DFT results

Compound  Symmetry  System  experimental value  Theory  Remark  E_vac − E_CBM [eV]
hexagonal InTe (indium telluride)  P6_3/mmc  2D slab, 3 layers  -  PW91  -  4.26
monoclinic InAlO3 (indium aluminum oxide)  C2/m  (001) surface, 11.7 Å film  -  PBE  -  5.42
CdHgZn2S4  P3m1  (11-20) surface, 8.0 Å film  -  HSE06@PBE  -  4.11
Ga2O3  R-3  (11-20) surface, 7.6 Å film  Ga2O3 (C2/m): electron affinity = 4 eV (approximate)  PBE  -  5.66
hexagonal CsCdBr3 (cesium cadmium bromide)  P6_3/mmc  (10-10) surface, 19.8 Å film  -  r2SCAN  -  2.42
wurtzite AlN  -  (10-10) surface, 16.2 Å film  AlN (wurtzite, P63mc): electron affinity = 1.9 eV (298 K)  HSE06@PBE  -  2.58
rhombohedral GaAlO3 (gallium aluminum oxide)  R-3  (0001) surface, 17.7 Å film  -  HSE06@PBE  -  2.34
SrBi2O6  P-31m  (11-20) surface, 5.6 Å film  -  r2SCAN  -  6.02
trigonal Mg3STe2  P-3m1  (11-20) surface, 4.0 Å film  -  WC  -  3.53
zircon-type ThSiO4  -  (110) surface, 7.6 Å film  -  r²SCAN+SOC  -  2.63
thortveitite-type In2Si2O7  -  (110) surface, 15.6 Å film  -  PBEsol  -  4.94
hafnon (HfSiO4)  -  (110) surface, 11.7 Å film  -  PBEsol  -  3.46
tetragonal Cs2TiBrICl4  I4mm  (100) surface, 3.7 Å film  -  LDA  -  4.76
ordered Sn0.5Si0.25Ge0.25Se1.5S0.5  -  2D slab  -  PBE  -  5.55
Sn2PtS3Se3  Cm  sheet, 2 layers  -  HSE06@PBE  doubtful  4.45
rhombohedral ordered GaTe0.5S0.5  R3m  2D slab, 1 layer  -  LDA+SOC  doubtful  4.80